First-principles data

Formula; Space group; Case; Theory; Remark; Result; expt.
rhombohedral ordered Mg0.5Zn0.5O; R-3m; -; DFT-PBEsol; -; "a-axis length 3.006 Å; unit-cell parameter c 14.62 Å; ρ 5.300 g/cc; average nearest-neighbor distance 2.111 Å; smallest interatomic separation 2.102 Å"; -
tetragonal AcLa; P4/mmm; -; r²SCAN+rVV10; -; DOS near E_F (about ±0.4 eV) 1.552 states/eV per atom; -
trigonal As3Ga2In; P3m1; Si substitutional on Ga (SiGa) (site 2 of 2), sublattice concentration 1/8; RPBE; -; calculated highest occupied to lowest unoccupied eigenvalue gap 0.000 eV; -
wurtzite SZn; P63mc; (10-10) facet, 10.0 Å thick layer; DFT (LDA); -; calculated smallest valence-to-conduction band gap at the same k-point 2.073 eV; bulk SZn (2H, P63mc): band gap = 3.91 eV (2 K, gap at Gamma)
3R-MoSSe; R3m; -; PBE+D3(BJ); -; "a-axis length 3.216 Å; unit-cell parameter c 18.41 Å; ρ 6.253 g/cc; average nearest-neighbor distance 2.444 Å; mean interlayer spacing ⟨d⟩ 6.135 Å"; -
tetragonal ordered Sc0.5Al0.5N; P4/mmm; (110) facet, 10.7 Å thick layer; DFT-HSE06; -; ionization energy 4.26 eV; -
BiSb7Te3Se3; Cm; -; DFT-PBE; -; mixing energy relative to Bi8Te3Se3 and Sb8Te3Se3 in the C2/m structure 10.48 meV atom⁻¹; -
AsBi; -; (100) slab, slab thickness of about 11 Å; PBE+D3(BJ); -; work function 4.23 eV; -
HfRh3; Pm-3m; (111) surface, 9.1 Å film; RPBE; -; DOS near E_F (about ±0.2 eV) 1.021 states/eV per atom; -
tetragonal Hf2N2O; I4/mmm; neutral N self-interstitial (N_i), 25 atoms/cell; r²SCAN+rVV10; -; "total spin magnetic moment of the cell 1 μB; maximum local spin moment 0.441 μB"; -
trigonal N2TiW; P-3m1; -; DFT-PBEsol; -; volume 9.7 Å3/atom; -
monoclinic O5SbTa; Cc; -; MACE-MPA-0 (machine-learned potential); -; volume 12.2 Å3/atom; -
monoclinic GeS2Se2Sn; Pm; 2D sheet, 1 monolayer; DFT (LDA); -; cleaving energy 0.25 J/m^2; -
ThCl4; I41/amd; (110) surface, 14.9 Å film; r²SCAN+rVV10; -; electron affinity (EA) 4.45 eV; -
monoclinic Ga2S3; -; neutral Ga vacancy (VGa) (site 1 of 2), 30 atoms/cell; DFT-PBE; -; "mean radial displacement of the defect's first coordination shell (positive outward) -0.249 Å; greatest distance moved by any host atom 1.400 Å"; -
clinopyroxene CaFeO6Si2; -; N substitutional on O (NO) (site 1 of 3), N doping level: 8.33%; DFT-r2SCAN; -; calculated highest occupied to lowest unoccupied eigenvalue gap 0.756 eV; -
trigonal In2La3Sc; P-3m1; -; DFT-PBE; -; DOS near E_F (about ±0.2 eV) 1.473 states/eV per atom; -
orthorhombic ordered Sn0.5Ge0.5O2; Cmmm; (100) facet, 9.7 Å thick layer; DFT-PBEsol; -; calculated smallest valence-to-conduction band gap at the same k-point 0.648 eV; -
tetragonal Au2Pd; I4/mmm; (001) facet, 17.8 Å thick layer; DFT (LDA); -; specific surface energy 1.46 J/m^2; -
HfTi3O8; Cm; Nb substituting for Ti (site 1 of 3), 11.1% Nb; DFT-PBE; -; "a-axis length 10.67 Å; lattice constant b 3.896 Å; unit-cell parameter c 7.735 Å; ⟨d⟩ from the doped site to its 6 NNs 1.995 Å; relative change in volume per atom 1.111 %"; -
rhombohedral AgCrS2; R3m; (11-20) facet, 7.1 Å thick layer; DFT-r2SCAN; -; ionization energy 5.40 eV; -
HfTi2Se6; -; neutral Ti vacancy in a sheet, 36-atom cell; DFT-PBEsol; -; "vertical distance between the top and bottom atoms 3.141 Å; mean radial displacement of the defect's first coordination shell (positive outward) 0.075 Å; greatest distance moved by any host atom 0.091 Å"; -
orthorhombic BN; Fmm2; 2D sheet, 5L; rev-vdW-DF2; doubtful; electron affinity (EA) 2.27 eV; BN (cubic, F-43m): electron affinity = -0.3 eV
orthorhombic AgLi2Sb; Cmcm; (100) facet, 12.1 Å thick layer; DFT-PBE; -; "average nearest-neighbor distance 2.758 Å; z_max − z_min of the slab's atomic positions 10.49 Å; smallest interatomic separation 2.722 Å"; -
MnP-type MoAs; Pnma; (100) surface, 9.1 Å film; PET-MAD-S 1.6 (machine-learned potential); -; specific surface energy 2.26 J/m^2; -
trigonal F6FeLi3; P-31m; Ni substitutional on Li (NiLi) (site 2 of 2), sublattice concentration 1/9; DFT (LDA); -; "a-axis length 4.798 Å; unit-cell parameter c 4.813 Å; ⟨d⟩ from the doped site to its 6 NNs 1.929 Å; relative change in volume per atom 3.103 %"; -
WMo3Se8; Pmm2; neutral Mo-on-Se antisite (site 4 of 4), 24-atom cell, from the pure elements; r²SCAN+rVV10; -; energy of formation 4.94 eV; -
wurtzite SeZn; P63mc; (10-10) facet, 10.3 Å thick layer; DFT-PBEsol; -; ionization energy 5.65 eV; SeZn (F-43m): ionisation energy = 6.7 eV (approximate)
PbHg2Zn3Se6; Cm; -; DFT-PBE; -; calculated E_g 1.00 eV; -
orthorhombic Al6CoIr5; Cmmm; -; DFT-PBE; -; heat of formation -0.88 eV/atom; -
trigonal ordered GaP0.75As0.25; P3m1; Se substitutional on As (SeAs), sublattice concentration 1/4; MS2; -; "calculated largest energy gap near the Fermi level 1.295 eV; calculated highest occupied to lowest unoccupied eigenvalue gap 0.000 eV"; GaP0.75As0.25 (alloy, F-43m): band gap = 2.12 eV (300 K, indirect, single-crystal epitaxial film, optical measurement)
tetragonal ordered Rb0.5Na0.5H; P4/mmm; -; DFT-PBE; -; volume 21.6 Å3/atom; -